DFT results

HSE06 on r²SCAN geometries predicts that an O atom (bonded to 2 In, 1 Ga and 1 Zn at 1.89 to 2.23 Å) in a-InGaZnO4 at a low density of 5.53 g/cm³ (pristine, quenched model 2) (remark: such values missed their lab check; a learned potential made the glass; the sign means little, as η is near 1) has a quadrupole coupling C_Q of ¹⁷O of 2.42 MHz.